Relaxed structures from a DFT study of interstitial F at the C core of the basal 90° Shockley partial in SiC (P63mc)

They can include metastable forms and reference structures, such as a clean host or a free molecule. Learned potentials proposed many of the starting structures, and made any amorphous part.

The defect in the dipole's cell (C448FSi448, charge +3), relaxed in r2SCAN:
897
Lattice="19.5527 -20.1928 -1.5565 17.7566 20.1928 1.5522 0 0 12.3107" pbc="T T T"
C 17.568 -17.965 -0.021
Si 19.357 -17.338 -0.02
C 19.448 -15.449 -0.019
Si 15.936 -14.793 -0.016
Si 21.234 -14.819 -0.022
C 15.969 -12.905 -0.013
C 21.281 -12.921 -0.019
Si 14.206 -12.275 -0.011
Si 19.509 -12.286 -0.016
Si 24.849 -12.311 -0.023
C 14.207 -10.403 -0.009
C 19.522 -10.396 -0.012
C 24.866 -10.402 -0.016
Si 12.434 -9.794 -0.009
Si 17.745 -9.766 -0.009
Si 23.084 -9.757 -0.014
Si 28.432 -9.767 -0.017
C 12.419 -7.92 -0.012
C 17.725 -7.874 -0.005
C 23.078 -7.847 -0.009
C 28.442 -7.838 -0.01
Si 8.885 -7.34 -0.02
Si 14.182 -7.289 -0.004
Si 19.495 -7.242 -0.006
Si 24.859 -7.203 -0.009
Si 30.234 -7.213 -0.018
C 8.892 -5.47 -0.037
C 14.143 -5.411 0.001
C 19.443 -5.352 -0.002
C 24.832 -5.289 -0.003
C 30.259 -5.293 -0.022
Si 10.661 -4.889 -0.009
Si 5.404 -4.804 -0.022
Si 15.889 -4.754 0.001
Si 21.208 -4.709 -0.005
Si 32.079 -4.695 -0.014
Si 26.62 -4.627 0.029
C 10.67 -3.053 -0.003
C 5.487 -2.901 -0.019
C 15.789 -2.861 0.01
C 21.094 -2.812 -0.006
C 32.158 -2.787 -0.02
Si 14.012 -2.266 0.014
Si 3.757 -2.233 -0.012
Si 19.276 -2.199 0.002
Si 24.651 -2.124 0.013
Si 30.372 -2.117 -0.031
C 13.803 -0.377 0.043
C 3.927 -0.335 -0.008
C 19.066 -0.313 0.006
C 35.991 -0.304 -0.014
Si 17.254 0.311 0.022
C 26.567 -2.687 0.086
Si 12.024 0.204 0.065
Si 27.183 0.546 0.352
Si 9.461 0.269 0.896
C 7.764 -0.173 1.205
C 8.117 -2.898 1.443
Si 25.068 0.54 1.421
C 8.938 2.083 1.414
C 20.219 -17.979 1.522
Si 22.021 -17.355 1.522
C 22.111 -15.465 1.519
C 16.8 -15.432 1.522
Si 18.578 -14.805 1.519
Si 23.908 -14.845 1.513
C 13.324 -12.881 1.528
C 18.621 -12.912 1.522
C 23.95 -12.94 1.517
Si 16.855 -12.281 1.524
Si 22.174 -12.293 1.52
C 11.549 -10.407 1.531
C 16.861 -10.399 1.528
C 22.191 -10.395 1.525
C 27.539 -10.416 1.521
Si 9.774 -9.804 1.529
Si 15.088 -9.779 1.531
Si 20.409 -9.762 1.527
Si 25.76 -9.758 1.523
C 9.768 -7.933 1.521
C 15.069 -7.895 1.534
C 20.395 -7.863 1.532
C 25.763 -7.836 1.529
Si 11.542 -7.337 1.531
Si 16.831 -7.259 1.535
Si 22.17 -7.228 1.531
Si 27.549 -7.195 1.533
C 11.525 -5.474 1.535
C 6.273 -5.417 1.521
C 16.781 -5.373 1.54
C 22.124 -5.332 1.534
C 27.557 -5.273 1.545
Si 8.048 -4.847 1.484
Si 13.26 -4.796 1.538
Si 18.536 -4.728 1.538
Si 23.896 -4.68 1.534
Si 29.382 -4.664 1.531
C 2.886 -2.86 1.534
C 18.422 -2.834 1.541
C 23.783 -2.783 1.536
C 29.45 -2.762 1.531
Si 6.355 -2.375 1.52
Si 11.413 -2.331 1.531
Si 21.946 -2.178 1.536
Si 33.108 -2.178 1.524
C 6.49 -0.417 1.53
C 1.321 -0.315 1.54
C 21.703 -0.292 1.534
C 33.344 -0.283 1.5
Si 3.11 0.314 1.54
Si 19.901 0.33 1.546
Si 35.148 0.338 1.519
Si 29.924 0.402 1.516
C 3.332 2.196 1.533
C 19.729 2.222 1.547
Si 5.147 2.811 1.518
Si 10.765 2.753 1.533
Si 21.47 2.871 1.544
Si 31.854 2.899 1.539
C 10.677 4.645 1.533
C 5.238 4.699 1.526
C 16.068 4.709 1.546
C 21.397 4.754 1.548
C 31.917 4.781 1.54
Si 7.047 5.303 1.508
Si 12.47 5.309 1.542
Si 17.839 5.357 1.546
Si 28.424 5.463 1.548
C 7.075 7.22 1.527
C 12.44 7.217 1.542
C 17.798 7.251 1.545
C 28.424 7.326 1.545
Si 10.652 7.847 1.538
Si 16.012 7.868 1.545
Si 21.342 7.893 1.547
C 10.656 9.764 1.541
C 16.006 9.763 1.545
C 21.331 9.774 1.546
C 26.644 9.785 1.545
Si 14.229 10.399 1.544
Si 19.558 10.399 1.545
Si 24.869 10.391 1.545
C 14.251 12.306 1.545
C 19.574 12.293 1.544
C 24.87 12.267 1.541
Si 16.038 12.927 1.545
Si 21.347 12.904 1.542
C 16.093 14.824 1.546
C 21.391 14.793 1.542
Si 17.886 15.449 1.545
C 17.998 17.348 1.547
Si 16.244 17.992 1.545
C 13.179 -2.901 1.551
Si 16.623 -2.22 1.552
Si 27.657 -2.105 1.599
C 11.091 -0.446 1.583
C 16.399 -0.334 1.57
Si 14.581 0.28 1.598
C 14.383 2.171 1.558
C 30.079 2.29 1.554
C 24.914 2.386 1.553
Si 16.16 2.821 1.552
Si 26.662 3 1.598
C 26.664 4.851 1.573
Si 23.146 5.41 1.553
C 23.119 7.289 1.55
Si 26.651 7.921 1.551
C 28.15 -0.243 1.716
C 8.895 -5.458 3.044
Si 8.926 -2.567 3.048
Si 24.686 -2.126 3.046
C 30.794 -0.252 3.014
C 24.414 -0.239 3.005
C 6.056 2.133 3.042
Si 7.925 2.706 2.982
C 7.952 4.618 3.03
C 17.564 -17.964 3.058
Si 19.353 -17.336 3.058
C 19.445 -15.446 3.058
Si 15.945 -14.78 3.062
Si 21.231 -14.817 3.056
C 15.975 -12.897 3.065
C 21.278 -12.919 3.058
Si 14.208 -12.277 3.068
Si 19.507 -12.285 3.062
Si 24.852 -12.312 3.053
C 14.208 -10.405 3.07
C 19.521 -10.396 3.066
C 24.867 -10.403 3.061
Si 12.436 -9.798 3.07
Si 17.743 -9.767 3.068
Si 23.084 -9.757 3.064
Si 28.433 -9.765 3.063
C 12.424 -7.929 3.069
C 17.724 -7.875 3.073
C 23.079 -7.847 3.068
C 28.442 -7.837 3.072
Si 8.889 -7.34 3.056
Si 14.182 -7.289 3.072
Si 19.494 -7.243 3.071
Si 24.86 -7.204 3.068
Si 30.234 -7.213 3.074
C 14.142 -5.409 3.076
C 19.441 -5.353 3.076
C 24.834 -5.292 3.07
C 30.261 -5.294 3.082
Si 10.67 -4.881 3.074
Si 5.412 -4.81 3.07
Si 15.886 -4.75 3.079
Si 21.205 -4.71 3.073
Si 32.084 -4.702 3.071
Si 26.622 -4.629 3.074
C 10.657 -2.996 3.092
C 5.508 -2.905 3.075
C 15.777 -2.855 3.087
C 21.089 -2.815 3.075
C 32.175 -2.803 3.075
C 26.574 -2.691 3.075
Si 13.989 -2.255 3.099
Si 3.771 -2.24 3.074
Si 19.273 -2.2 3.08
Si 30.403 -2.122 3.068
C 13.679 -0.374 3.146
C 3.973 -0.342 3.082
C 19.057 -0.315 3.08
C 35.987 -0.302 3.068
Si 0.483 0.325 3.082
Si 5.736 0.282 3.148
Si 17.256 0.311 3.095
Si 22.554 0.364 3.054
Si 32.552 0.367 3.05
C 11.657 2.106 3.096
C 17.074 2.203 3.088
C 22.357 2.25 3.084
C 32.701 2.256 3.072
C 27.523 2.377 3.144
Si 13.462 2.777 3.097
Si 18.829 2.846 3.084
Si 24.07 2.937 3.104
Si 34.477 2.874 3.07
Si 29.275 3.003 3.088
C 13.374 4.672 3.084
C 18.742 4.732 3.084
C 24.031 4.806 3.101
C 29.297 4.852 3.082
Si 9.757 5.272 3.07
Si 15.159 5.333 3.086
Si 20.501 5.378 3.085
Si 31.067 5.439 3.079
Si 25.781 5.452 3.107
C 9.755 7.196 3.076
C 15.12 7.235 3.084
C 20.464 7.267 3.085
C 25.77 7.317 3.093
Si 7.976 7.859 3.068
Si 13.332 7.856 3.083
Si 18.683 7.881 3.084
Si 23.994 7.91 3.088
Si 29.31 7.921 3.084
C 13.331 9.762 3.083
C 18.673 9.769 3.083
C 23.985 9.78 3.084
Si 11.552 10.413 3.081
Si 16.898 10.399 3.083
Si 22.214 10.399 3.083
C 11.568 12.338 3.084
C 16.919 12.298 3.083
C 22.225 12.288 3.081
Si 13.365 12.946 3.083
Si 18.698 12.919 3.083
Si 23.998 12.882 3.078
C 13.409 14.849 3.083
C 18.753 14.812 3.084
Si 20.534 15.432 3.082
Si 15.217 15.464 3.084
C 15.321 17.365 3.083
Si 18.896 17.981 3.087
F 8.899 -0.784 3.236
Si 11.794 0.209 3.193
Si 27.86 0.57 3.427
Si 29.976 0.542 4.485
C 8.803 2.044 4.512
C 20.218 -17.977 4.593
Si 22.02 -17.351 4.594
C 22.111 -15.461 4.591
C 16.798 -15.434 4.6
Si 18.576 -14.805 4.598
Si 23.908 -14.843 4.587
C 13.321 -12.888 4.607
C 18.62 -12.912 4.601
C 23.95 -12.938 4.59
Si 16.855 -12.28 4.604
Si 22.174 -12.292 4.596
C 11.551 -10.408 4.609
C 16.861 -10.398 4.608
C 22.191 -10.394 4.602
C 27.538 -10.415 4.598
Si 9.776 -9.808 4.605
Si 15.087 -9.777 4.609
Si 20.409 -9.761 4.605
Si 25.76 -9.756 4.6
C 9.77 -7.94 4.595
C 15.067 -7.893 4.612
C 20.396 -7.861 4.609
C 25.762 -7.834 4.607
Si 11.542 -7.34 4.606
Si 16.83 -7.259 4.612
Si 22.173 -7.225 4.608
Si 27.544 -7.185 4.611
C 6.26 -5.453 4.603
C 11.528 -5.477 4.611
C 16.779 -5.372 4.617
C 22.13 -5.326 4.61
C 27.535 -5.249 4.623
Si 8.028 -4.898 4.602
Si 13.269 -4.808 4.622
Si 18.535 -4.728 4.615
Si 23.907 -4.673 4.608
Si 29.338 -4.614 4.607
C 8.075 -3.025 4.573
C 2.891 -2.86 4.612
C 13.204 -2.923 4.637
C 18.42 -2.834 4.618
C 23.816 -2.767 4.601
C 29.334 -2.636 4.603
Si 6.391 -2.307 4.618
Si 16.622 -2.22 4.625
Si 21.958 -2.176 4.607
Si 33.12 -2.179 4.604
C 6.638 -0.397 4.635
C 1.352 -0.316 4.624
C 16.407 -0.333 4.628
C 21.707 -0.293 4.587
C 33.346 -0.284 4.601
Si 8.384 0.232 4.616
Si 3.161 0.306 4.647
Si 14.596 0.283 4.648
Si 19.9 0.33 4.609
Si 35.146 0.339 4.608
Si 25.117 0.394 4.596
C 3.357 2.191 4.617
C 14.4 2.175 4.63
C 19.725 2.221 4.621
C 24.958 2.288 4.632
C 30.132 2.388 4.619
Si 10.71 2.685 4.618
Si 5.183 2.793 4.618
Si 16.168 2.824 4.627
Si 21.464 2.87 4.62
Si 31.886 2.94 4.614
C 10.653 4.608 4.615
C 5.25 4.686 4.605
C 16.073 4.712 4.623
C 21.395 4.755 4.623
C 26.661 4.838 4.648
C 31.935 4.809 4.616
Si 7.058 5.292 4.587
Si 12.457 5.293 4.621
Si 17.842 5.358 4.623
Si 23.14 5.422 4.629
Si 28.424 5.452 4.63
C 7.078 7.213 4.602
C 12.434 7.209 4.62
C 17.8 7.253 4.622
C 23.116 7.297 4.626
C 28.425 7.319 4.625
Si 10.652 7.85 4.615
Si 16.014 7.87 4.622
Si 21.339 7.896 4.623
Si 26.651 7.919 4.629
C 10.657 9.766 4.618
C 16.007 9.765 4.621
C 21.329 9.775 4.621
C 26.644 9.782 4.621
Si 14.229 10.401 4.62
Si 19.557 10.4 4.622
Si 24.87 10.391 4.621
C 14.251 12.309 4.621
C 19.575 12.294 4.621
C 24.872 12.269 4.617
Si 16.039 12.928 4.621
Si 21.348 12.904 4.621
C 16.093 14.825 4.622
C 21.395 14.794 4.62
Si 17.886 15.45 4.623
C 17.998 17.351 4.625
Si 16.243 17.993 4.624
Si 11.449 -2.382 4.677
Si 27.385 -2.076 4.667
Si 26.665 2.981 4.672
C 26.895 -0.235 4.78
C 11.026 -0.551 4.891
C 9.509 -0.579 5.71
C 17.566 -17.965 6.131
Si 19.354 -17.336 6.131
C 19.446 -15.447 6.134
Si 15.935 -14.793 6.14
Si 21.232 -14.816 6.131
C 15.969 -12.905 6.142
C 21.279 -12.918 6.135
Si 14.206 -12.276 6.144
Si 19.508 -12.285 6.139
Si 24.849 -12.306 6.129
C 14.207 -10.404 6.147
C 19.521 -10.395 6.143
C 24.865 -10.399 6.138
Si 12.434 -9.796 6.15
Si 17.744 -9.766 6.146
Si 23.083 -9.755 6.141
Si 28.433 -9.765 6.138
C 17.725 -7.874 6.149
C 23.078 -7.846 6.146
C 28.442 -7.837 6.145
Si 8.889 -7.365 6.137
Si 19.494 -7.242 6.149
Si 24.859 -7.202 6.146
Si 30.234 -7.212 6.137
C 8.901 -5.513 6.123
C 30.259 -5.293 6.133
Si 5.406 -4.814 6.142
Si 21.208 -4.708 6.149
Si 32.078 -4.695 6.141
C 5.496 -2.919 6.134
C 21.094 -2.811 6.147
C 32.157 -2.787 6.134
Si 8.997 -2.411 6.065
Si 30.371 -2.117 6.124
C 24.255 -0.26 6.108
C 35.997 -0.304 6.139
C 30.634 -0.221 6.078
Si 22.497 0.358 6.136
Si 32.491 0.373 6.12
C 32.689 2.257 6.15
Si 7.947 2.731 6.119
Si 34.472 2.872 6.149
C 7.958 4.637 6.124
Si 9.762 5.282 6.15
Si 7.977 7.861 6.145
C 12.42 -7.924 6.151
Si 14.181 -7.29 6.154
C 14.143 -5.411 6.162
C 19.443 -5.352 6.152
C 24.832 -5.289 6.152
Si 10.662 -4.907 6.162
Si 15.889 -4.753 6.159
Si 26.62 -4.627 6.184
C 10.672 -3.074 6.183
C 15.79 -2.86 6.168
C 26.567 -2.687 6.241
Si 14.014 -2.258 6.179
Si 3.785 -2.238 6.156
Si 19.276 -2.199 6.154
Si 24.651 -2.124 6.168
C 13.8 -0.371 6.198
C 4.056 -0.344 6.195
C 19.064 -0.313 6.156
Si 0.484 0.326 6.151
Si 17.251 0.311 6.17
C 6.093 2.138 6.167
C 11.697 2.114 6.157
C 17.072 2.203 6.168
C 22.349 2.249 6.156
C 27.512 2.358 6.222
Si 13.478 2.794 6.164
Si 18.829 2.843 6.163
Si 24.066 2.94 6.154
Si 29.266 2.955 6.174
C 13.384 4.684 6.161
C 18.743 4.731 6.162
C 24.029 4.807 6.161
C 29.291 4.823 6.167
Si 15.165 5.339 6.161
Si 20.501 5.377 6.163
Si 25.781 5.449 6.18
Si 31.061 5.428 6.158
C 9.758 7.204 6.153
C 15.124 7.238 6.16
C 20.464 7.266 6.162
C 25.77 7.315 6.169
Si 13.335 7.858 6.158
Si 18.683 7.881 6.162
Si 23.994 7.909 6.165
Si 29.311 7.921 6.162
C 13.333 9.762 6.158
C 18.673 9.768 6.16
C 23.985 9.778 6.16
Si 11.555 10.41 6.158
Si 16.898 10.399 6.16
Si 22.211 10.393 6.161
C 11.574 12.327 6.161
C 16.919 12.299 6.16
C 22.219 12.277 6.159
Si 13.368 12.944 6.162
Si 18.699 12.919 6.16
Si 23.99 12.864 6.159
C 13.415 14.845 6.164
C 18.754 14.812 6.16
Si 20.535 15.432 6.162
Si 15.22 15.463 6.162
C 15.328 17.363 6.163
Si 18.903 17.98 6.165
Si 5.917 0.249 6.259
Si 12.013 0.224 6.259
Si 27.182 0.546 6.508
Si 9.457 0.209 7.459
Si 8.031 -4.891 7.641
C 8.069 -3.042 7.563
Si 25.068 0.539 7.576
C 8.976 2.096 7.586
C 20.213 -17.978 7.669
Si 22.014 -17.35 7.665
C 22.108 -15.46 7.668
C 16.8 -15.432 7.677
Si 18.578 -14.805 7.674
Si 23.905 -14.838 7.66
C 13.325 -12.883 7.684
C 18.621 -12.912 7.677
C 23.949 -12.934 7.668
Si 16.855 -12.281 7.68
Si 22.173 -12.29 7.674
C 11.551 -10.411 7.688
C 16.862 -10.399 7.684
C 22.19 -10.393 7.68
C 27.539 -10.413 7.676
Si 9.776 -9.809 7.688
Si 15.088 -9.78 7.686
Si 20.408 -9.761 7.683
Si 25.759 -9.756 7.678
C 9.77 -7.943 7.683
C 15.07 -7.897 7.689
C 20.394 -7.862 7.687
C 25.763 -7.835 7.684
Si 11.539 -7.335 7.696
Si 16.832 -7.26 7.69
Si 22.17 -7.227 7.686
Si 27.549 -7.194 7.688
C 6.257 -5.454 7.678
C 11.522 -5.472 7.706
C 16.783 -5.374 7.695
C 22.123 -5.331 7.689
C 27.557 -5.272 7.7
Si 13.258 -4.796 7.701
Si 18.538 -4.728 7.693
Si 23.896 -4.68 7.689
Si 29.382 -4.664 7.686
C 2.885 -2.868 7.684
C 13.188 -2.903 7.716
C 18.427 -2.834 7.696
C 23.783 -2.783 7.691
C 29.45 -2.762 7.686
Si 6.371 -2.361 7.685
Si 11.425 -2.318 7.715
Si 16.631 -2.219 7.705
Si 21.946 -2.178 7.691
Si 33.108 -2.179 7.677
C 1.333 -0.316 7.684
C 16.412 -0.333 7.72
C 21.702 -0.293 7.688
C 33.341 -0.283 7.652
Si 3.135 0.308 7.694
Si 14.601 0.284 7.747
Si 19.9 0.33 7.699
Si 35.144 0.339 7.668
Si 29.923 0.402 7.671
C 3.34 2.197 7.684
C 14.391 2.176 7.714
C 19.728 2.222 7.702
C 30.079 2.29 7.709
C 24.914 2.386 7.709
Si 5.163 2.806 7.682
Si 10.766 2.764 7.684
Si 16.163 2.824 7.707
Si 21.47 2.87 7.699
Si 31.854 2.898 7.694
C 5.241 4.7 7.677
C 10.69 4.659 7.691
C 16.071 4.712 7.702
C 21.397 4.754 7.703
C 31.917 4.781 7.695
C 26.664 4.851 7.728
Si 7.048 5.314 7.661
Si 12.475 5.318 7.699
Si 17.841 5.358 7.701
Si 23.146 5.41 7.708
Si 28.425 5.463 7.703
C 7.074 7.228 7.678
C 12.444 7.224 7.698
C 17.799 7.252 7.7
C 23.12 7.288 7.705
C 28.425 7.325 7.7
Si 10.655 7.852 7.694
Si 16.014 7.87 7.7
Si 21.341 7.891 7.702
Si 26.651 7.92 7.706
C 10.657 9.767 7.696
C 16.007 9.764 7.699
C 21.33 9.77 7.699
C 26.645 9.782 7.7
Si 14.229 10.4 7.699
Si 19.557 10.397 7.7
Si 24.868 10.385 7.7
C 14.251 12.307 7.7
C 19.572 12.29 7.699
C 24.868 12.256 7.696
Si 16.039 12.927 7.7
Si 21.345 12.899 7.699
C 16.094 14.823 7.7
C 21.39 14.786 7.697
Si 17.887 15.448 7.7
C 17.999 17.347 7.7
Si 16.246 17.993 7.699
Si 27.657 -2.105 7.755
C 11.202 -0.425 7.795
Si 26.662 3 7.754
C 6.747 -0.522 7.878
C 28.15 -0.243 7.872
C 8.259 -0.53 8.633
Si 8.814 -2.356 9.092
Si 7.928 2.737 9.125
C 17.564 -17.965 9.212
Si 19.353 -17.338 9.21
C 19.445 -15.448 9.213
Si 15.946 -14.781 9.218
Si 21.231 -14.817 9.209
C 15.975 -12.898 9.22
C 21.279 -12.919 9.213
Si 14.208 -12.277 9.224
Si 19.508 -12.286 9.217
Si 24.85 -12.309 9.208
C 14.209 -10.406 9.226
C 19.521 -10.396 9.221
C 24.866 -10.401 9.216
Si 12.436 -9.798 9.226
Si 17.744 -9.768 9.224
Si 23.083 -9.756 9.219
Si 28.432 -9.765 9.219
C 12.425 -7.93 9.227
C 17.725 -7.876 9.228
C 23.078 -7.846 9.224
C 28.441 -7.837 9.228
Si 8.886 -7.342 9.216
Si 14.183 -7.291 9.227
Si 19.494 -7.243 9.227
Si 24.86 -7.204 9.223
Si 30.234 -7.213 9.23
C 8.882 -5.477 9.201
C 14.147 -5.414 9.231
C 19.443 -5.353 9.231
C 24.834 -5.292 9.225
C 30.261 -5.293 9.237
Si 5.403 -4.817 9.222
Si 10.627 -4.84 9.221
Si 15.89 -4.752 9.234
Si 21.206 -4.71 9.229
Si 32.084 -4.702 9.227
Si 26.622 -4.629 9.229
C 5.489 -2.935 9.226
C 10.579 -2.943 9.232
C 15.792 -2.858 9.242
C 21.091 -2.816 9.23
C 32.175 -2.803 9.23
C 26.574 -2.691 9.23
Si 3.772 -2.245 9.222
Si 19.276 -2.201 9.236
Si 24.686 -2.126 9.201
Si 30.403 -2.123 9.223
C 3.952 -0.346 9.233
C 19.06 -0.315 9.235
C 30.794 -0.252 9.169
C 35.978 -0.303 9.214
C 24.413 -0.239 9.16
Si 0.47 0.325 9.22
Si 17.262 0.311 9.25
Si 22.552 0.364 9.209
Si 32.552 0.366 9.205
C 6.052 2.137 9.199
C 17.075 2.203 9.245
C 22.356 2.249 9.239
C 32.701 2.256 9.227
Si 18.83 2.846 9.24
Si 34.477 2.874 9.224
Si 29.275 3.002 9.244
C 7.947 4.647 9.178
C 13.38 4.68 9.241
C 18.743 4.732 9.24
C 29.297 4.851 9.237
Si 9.757 5.282 9.221
Si 15.162 5.337 9.241
Si 20.501 5.378 9.241
Si 31.068 5.438 9.235
C 9.756 7.204 9.231
C 15.123 7.238 9.239
C 20.464 7.266 9.24
C 25.77 7.317 9.249
Si 7.976 7.863 9.223
Si 13.334 7.859 9.239
Si 18.683 7.88 9.239
Si 23.994 7.908 9.244
Si 29.311 7.919 9.24
C 13.331 9.764 9.239
C 18.673 9.767 9.238
C 23.984 9.776 9.24
Si 11.553 10.414 9.237
Si 16.898 10.398 9.238
Si 22.21 10.392 9.239
C 11.568 12.338 9.239
C 16.918 12.297 9.238
C 22.217 12.274 9.237
Si 13.365 12.946 9.238
Si 18.697 12.917 9.238
Si 23.989 12.866 9.235
C 13.409 14.849 9.238
C 18.751 14.809 9.238
Si 20.533 15.427 9.237
Si 15.217 15.464 9.238
C 15.32 17.364 9.236
Si 18.901 17.979 9.237
Si 14.012 -2.253 9.252
C 13.747 -0.369 9.305
Si 5.743 0.249 9.253
C 11.675 2.116 9.253
C 27.523 2.377 9.3
Si 13.466 2.787 9.254
Si 24.069 2.936 9.259
C 24.031 4.805 9.257
Si 25.781 5.451 9.263
Si 11.899 0.219 9.352
Si 27.86 0.57 9.583
Si 8.315 0.23 10.409
Si 29.977 0.542 10.641
C 20.215 -17.979 10.749
Si 22.014 -17.351 10.744
C 22.11 -15.462 10.747
Si 23.906 -14.841 10.74
C 23.949 -12.937 10.747
Si 8.022 -4.857 10.729
C 8.053 -2.986 10.687
C 21.707 -0.293 10.744
C 8.772 2.087 10.655
Si 5.161 2.813 10.741
Si 7.051 5.302 10.736
C 16.799 -15.435 10.756
Si 18.578 -14.807 10.754
C 13.321 -12.888 10.762
C 18.621 -12.913 10.757
Si 16.856 -12.281 10.76
Si 22.174 -12.292 10.752
C 11.549 -10.408 10.764
C 16.862 -10.399 10.763
C 22.191 -10.395 10.758
C 27.538 -10.416 10.754
Si 9.775 -9.803 10.763
Si 15.088 -9.777 10.764
Si 20.41 -9.761 10.76
Si 25.76 -9.757 10.756
C 9.768 -7.933 10.756
C 15.069 -7.894 10.767
C 20.396 -7.861 10.765
C 25.761 -7.834 10.762
Si 11.537 -7.327 10.756
Si 16.832 -7.26 10.767
Si 22.173 -7.225 10.764
Si 27.544 -7.186 10.767
C 11.518 -5.459 10.752
C 6.259 -5.447 10.759
C 16.782 -5.374 10.772
C 22.13 -5.326 10.767
C 27.535 -5.249 10.779
Si 13.268 -4.809 10.768
Si 18.537 -4.729 10.771
Si 23.907 -4.673 10.764
Si 29.338 -4.614 10.763
C 2.879 -2.865 10.761
C 13.21 -2.931 10.777
C 18.425 -2.835 10.775
C 23.816 -2.767 10.757
C 29.334 -2.636 10.759
Si 11.458 -2.381 10.778
Si 6.365 -2.287 10.753
Si 16.63 -2.221 10.782
Si 21.958 -2.176 10.763
Si 33.12 -2.179 10.759
Si 27.385 -2.076 10.822
C 6.559 -0.392 10.803
C 1.309 -0.316 10.762
C 16.424 -0.334 10.792
C 33.346 -0.284 10.756
Si 3.097 0.311 10.758
Si 14.623 0.285 10.808
Si 19.9 0.33 10.766
Si 35.145 0.338 10.761
Si 25.117 0.394 10.751
C 3.336 2.197 10.758
C 14.402 2.175 10.79
C 19.725 2.221 10.778
C 24.958 2.288 10.788
C 30.132 2.388 10.775
Si 10.683 2.686 10.754
Si 16.169 2.826 10.784
Si 21.464 2.87 10.776
Si 31.887 2.939 10.77
Si 26.665 2.981 10.827
C 10.651 4.612 10.768
C 5.24 4.701 10.752
C 16.074 4.713 10.78
C 21.395 4.755 10.779
C 26.661 4.837 10.804
C 31.936 4.808 10.772
Si 12.453 5.294 10.774
Si 17.843 5.358 10.779
Si 23.14 5.422 10.785
Si 28.424 5.452 10.786
C 7.076 7.221 10.758
C 12.434 7.21 10.775
C 17.8 7.253 10.779
C 23.116 7.296 10.783
C 28.425 7.318 10.781
Si 10.652 7.851 10.771
Si 16.014 7.87 10.778
Si 21.339 7.894 10.78
Si 26.652 7.919 10.786
C 10.656 9.767 10.774
C 16.007 9.764 10.777
C 21.328 9.772 10.778
C 26.644 9.781 10.78
Si 14.229 10.401 10.777
Si 19.556 10.398 10.778
Si 24.869 10.388 10.778
C 14.25 12.309 10.777
C 19.571 12.289 10.777
C 24.869 12.262 10.774
Si 16.038 12.928 10.777
Si 21.344 12.898 10.775
C 16.092 14.824 10.777
C 21.387 14.783 10.775
Si 17.885 15.449 10.776
C 17.995 17.348 10.774
Si 16.241 17.993 10.775
C 11.11 -0.547 10.943
C 26.895 -0.235 10.936
C 9.604 -0.528 11.494
Si 9.018 -2.345 12.117
C 30.636 -0.221 12.234
Si 7.904 2.726 12.223
C 24.256 -0.26 12.264
Si 0.474 0.325 12.306
Si 5.695 0.305 12.253
Si 22.497 0.358 12.292
Si 32.494 0.373 12.277
C 11.675 2.098 12.309
C 6.034 2.159 12.295
C 17.073 2.202 12.326
C 22.349 2.249 12.312
C 32.691 2.256 12.306
Si 13.47 2.788 12.317
Si 18.83 2.843 12.32
Si 24.066 2.94 12.31
Si 34.474 2.87 12.306
Si 29.267 2.955 12.33
C 7.942 4.636 12.278
C 13.377 4.678 12.315
C 18.743 4.73 12.319
C 24.029 4.806 12.317
C 29.291 4.823 12.323
Si 9.751 5.276 12.298
Si 15.161 5.336 12.316
Si 20.501 5.377 12.319
Si 25.781 5.449 12.336
Si 31.061 5.429 12.313
C 9.755 7.2 12.308
C 15.122 7.236 12.316
C 20.464 7.266 12.319
C 25.769 7.315 12.326
Si 7.975 7.859 12.301
Si 13.333 7.855 12.313
Si 18.683 7.88 12.318
Si 23.994 7.909 12.322
Si 29.31 7.922 12.317
C 13.333 9.76 12.314
C 18.673 9.768 12.317
C 23.985 9.779 12.318
Si 11.554 10.409 12.314
Si 16.897 10.398 12.316
Si 22.211 10.395 12.316
C 11.573 12.327 12.317
C 16.918 12.298 12.316
C 22.219 12.278 12.315
Si 13.367 12.944 12.318
Si 18.697 12.918 12.315
Si 23.991 12.871 12.312
C 13.415 14.845 12.32
C 18.75 14.81 12.316
Si 20.53 15.429 12.312
Si 15.22 15.463 12.317
C 15.328 17.363 12.317
Si 18.893 17.979 12.314
C 27.513 2.358 12.378
